Calculated properties

bare Rh(111) surface, surface Rh atom (bonded to 9 Rh, and to Zn of the adsorbate; level with the adsorbate-free surface's top heavy atom; one of 3 alike) beside the adsorbed product of the step ZnEt* → Zn* + Et* (earlier: ZnEt2 dissociates at its bond to Et), coverage 1.01 per nm² / RPBE ΔSCF on r²SCAN+rVV10 geometries (remark: its lab check passed, but had no case like this; the product may have lower forms) / BE(Rh 3d5/2) relative to the Fermi edge with single-line experimental calibration: 306.76 eV / binding energy offset of the rhodium 3d5/2 photoemission peak from the substrate's own peak: -0.46 eV